Computed values

According to HSE06, the Cl_Se defect (14-fold site) in La₄N₂Se₃ (C2/c, #15) (1 in 12) has a substitution energy of 0.2 eV. At the HSE06 level, the Sn_Ni defect in CrB-type nickel monoboride (1 in 12) shows a substitution energy of 5.1 eV. According to PET-MAD-S 1.6 (machine-learned potential), the Cs_Ba defect in BaPtBi (P6̄m2, #187) (1 in 8) has a substitution energy of 2.2 eV. According to r²SCAN+rVV10, the Bi_Sb defect in LaAuSb (P6₃/mmc, #194) (1 in 12) has a substitution energy of 0.5 eV. At the PBEsol level, the Ga_W defect in omega-tungsten diboride (1 in 16) shows a substitution energy of 3.1 eV. At the BEEF-vdW level, the Pb_Sn defect (site 2 of 3) in Ca₂RhIr₃Sn₄ (C222, #21) (1 in 12) (remark: doubtful: it includes the strain energy of another functional's geometry) shows a substitution energy of 1.1 eV. At the r2SCAN level, the As_N defect in magnesium cyanamide (R3̄m, #166) (1 in 32) (remark: doubtful) shows a substitution energy of 4.5 eV. At the PET-OMat-S (machine-learned potential) level, the Hg_Ga defect (site 1 of 3) in Sr₂Au₃CuGa₄ (C222, #21) (1 in 12) shows a substitution energy of 0.4 eV. At the MS-B86bl level, the Pt_Ni defect in Cr₂NiB₂ (Immm, #71) (1 in 7) (remark: doubtful: it includes the strain energy of another functional's geometry) shows a substitution energy of 1.1 eV. According to PBEsol, the Zr_La defect in La₂Pd₄GaAl₃ (C222, #21) (1 in 6) has a substitution energy of 1.2 eV. At the r²SCAN+rVV10 level, the Sn_Ga defect (site 2 of 3) in In₄Ga₃AlSb₈ (Cm, #8) (1 in 6) (remark: doubtful) shows a substitution energy of 0.7 eV. According to HSE06, the Hg_Al defect in Ir₇Al (Fm3̄m, #225) (1 in 4) has a substitution energy of 4.0 eV. According to r2SCAN, Ga substituting for Pd (site 1 of 4) in Pd20Te7 (R-3) (1 in 20) has a substitution energy of -0.3 eV. At the HSE06 level, Nb substituting for In in YInO3 (P63cm) (1 in 6) shows a substitution energy of -1.9 eV. At the HSE06 level, the Al_Ge defect (next to 2 Ge, 3 Si and 5 W) in W₄MoGe₅Si₅ (P1, #1) (1 in 10) (remark: doubtful: it includes the strain energy of another functional's geometry) shows a substitution energy of -0.7 eV. At the PBEsol level, the Hf_Sr defect (8-fold site) in monoclinic strontium orthosilicate (1 in 8) shows a substitution energy of 4.6 eV.